Calculated properties

HSEsol run on YScTaNbO8 (space group P2) (remark: doubtful: it includes the strain energy of another functional's geometry) finished: energy relative to the composition-weighted average of YScTa2O8 and YScNb2O8 in their P2 forms = 1.168 meV/atom
r²SCAN+D3(BJ) run on Janus SnSSe (space group P3m1), sheet, 2 layers finished: m_e* = 0.35 mₑ
RPBE run on orthorhombic Ge1 Pt3 Si1 (space group Cmcm) (remark: doubtful: it includes the strain energy of another functional's geometry) finished: energy relative to the composition-weighted average of Pt3Ge2 and Pt3Si2 in their Cmcm forms = -13.14 meV/atom
PBE+D3(BJ) run on monoclinic Bi1 Sb3 Te6 (space group Cm), nanosheet, 2-layer stack finished: conduction band minimum below the vacuum level = 4.15 eV
PBEsol run on monoclinic Ge2 S1 Te1 (space group Pm), neutral Te monovacancy (VTe), 32 atoms per supercell finished: average outward relaxation of the first-neighbor shell around the defect = -0.145 Å, greatest distance moved by any host atom = 0.549 Å
PBEsol run on In4PAs3 (space group Pmm2), Te substituting for As (site 1 of 2), 1 in 12 finished: lattice constant a = 4.302 Å, b-axis length = 8.607 Å, c lattice constant = 6.089 Å, average nearest-neighbor distance at the 4-coordinate dopant site = 2.879 Å, lattice volume change on a per-atom basis = 2.483 %
TPSS run on trigonal Ge5 Pb2 Si5 (space group P3m1) finished: near-Fermi-level density of states (DOS, window half-width ≈ 0.4 eV) = 0.110 states/eV per atom
PBEsol run on orthorhombic Ge1 O4 Si1 (space group Cmmm), neutral Ge monovacancy (VGe), 24-atom cell, μ_i = μ_i(pure element) finished: ΔE_f = 11.07 eV
PBEsol run on chalcopyrite CdSnAs2 (space group I-42d), neutral Cd vacancy, 32-atom cell, from the pure elements finished: ΔE_f = 2.04 eV
PET-OMAD-S (machine-learned potential) run on B2 RuAl, neutral interstitial H atom (H_i), supercell size: 32 atoms, chemical potential limit: Al-rich finished: ΔE_f = 0.18 eV
vdW-DF-C09 run on Cd1 O1, (10-10) surface slab, approximately 12 Å thick, with Ni on the outermost Cd sites finished: work function φ = 5.12 eV
RPBE run on S2 Ta1, Nb substituting for Ta (NbTa) in a sheet, dopant: Nb, 25% (remark: doubtful) finished: work function φ = 5.08 eV
PBE+D4 run on tetragonal Al2 Ba1 Te4 (space group I422), (100) surface, thickness t = 4.2 Å finished: conduction band minimum below the vacuum level = 3.17 eV
PBE run on tetragonal Fe4 Ni1 (space group I4/mmm), (001) surface, thickness t = 21.3 Å finished: work function φ = 3.87 eV
EAM (force field) run on TiMo5 (space group P4/mmm), (101) surface, 9.0 Å film finished: surface formation energy = 2.32 J m-2
PBEsol run on SnSiO4 (space group I41md) finished: ΔE_f = -2.13 eV/atom
PET-OMat-S+D3(BJ) (machine-learned potential) run on hexagonal Al2 Bi2 Cl8 Cu2 S3 (space group P63/m), nanosheet, 2-layer stack finished: cleavage energy E_cl = 0.24 J m-2
PBEsol run on trigonal Co1 Cu1 Sn2 (space group P-3m1), (11-20) surface, thickness t = 6.0 Å finished: near-Fermi-level density of states (DOS, window half-width ≈ 0.2 eV) = 0.755 states/eV per atom
PBE run on PdP2 (space group C2/c), (100) surface, 8.8 Å film finished: surface formation energy = 0.93 J m-2
SevenNet-0 (machine-learned potential) run on Fe3Co2Pt (space group P4/mmm) finished: ΔE_f = -0.09 eV/atom
PBEsol run on monoclinic Al2 As1 Ga3 Sb4 (space group Cm) finished: lattice constant a = 14.16 Å, b-axis length = 4.277 Å, c lattice constant = 10.46 Å, calculated density = 4.975 g/cm³, average nearest-neighbour interatomic distance = 2.578 Å, angle between the a and c axes of the conventional cell = 119.6 deg
PBE0@PBE run on rhombohedral Bi1 S1 Sb1 Te2 (space group R3m), nanosheet, 2-layer stack (remark: doubtful) finished: conduction band minimum below the vacuum level = 3.60 eV
PBEsol run on orthorhombic Al1 As1 Ga1 P1 (space group Pmm2), Zn substituting for Al (ZnAl), dopant: Zn, 12.5% finished: calculated largest eigenvalue gap in the neighborhood of the Fermi level = 1.037 eV, calculated energy gap between occupied and unoccupied states = 0.000 eV
PBEsol run on B2CS (space group R3m), (11-20) surface, 5.8 Å film finished: average nearest-neighbour interatomic distance = 1.616 Å, film thickness (nucleus to nucleus) = 4.792 Å, shortest interatomic distance d_min = 1.466 Å
PBE run on orthorhombic Ga1 Nb1 O4 (space group Cmmm), (010) surface, thickness t = 13.4 Å finished: IP = 7.18 eV
MACE-MPA-0 (machine-learned potential) run on In2Ga9GeAs12 (space group P3m1), middle pair finished: pair interaction energy E_int (negative values indicate attraction) = 0.046 eV
PBE run on CdSnO3 (space group R32), In substituting for Sn, 1 in 6 (remark: doubtful) finished: total magnetic moment per cell = 1 μB
PET-MAD-S 1.6 (machine-learned potential) run on monoclinic Ge3 Si3 Sn2 (space group Cm) finished: atomic volume = 25.9 Å³/atom
r2SCAN run on monoclinic Hf1 Si8 Ti2 Zr1 (space group Cm), Ta substituting for Ti (TaTi), dopant: Ta, 12.5% finished: lattice constant a = 7.192 Å, b-axis length = 7.223 Å, c lattice constant = 7.323 Å, average nearest-neighbor distance at the 10-coordinate dopant site = 2.699 Å, lattice volume change on a per-atom basis = 0.138 %
PBE run on Zn2SSe (space group R3m), (11-20) surface, 7.9 Å film finished: calculated energy band gap = 2.12 eV
PBEsol run on monoclinic As3 In5 P2 (space group Cm), Se substituting for P (SeP) (site 2 of 2), 1 in every 6 substituted (remark: doubtful) finished: substitution energy E_sub = -0.14 eV
rev-vdW-DF2 run on monoclinic Ge4 S2 Se1 Te1 (space group Cm) finished: m_e* = 0.23 mₑ